Simulation summary

scheelite ZrGeO4, (101) face, 13.3 Å thick film | TASK | ionisation energy 6.20 eV
ordered MgSn0.5Si0.5As2 in I-4, (100) face, 12.0 Å thick film | r2SCAN meta-GGA | ionisation energy 5.02 eV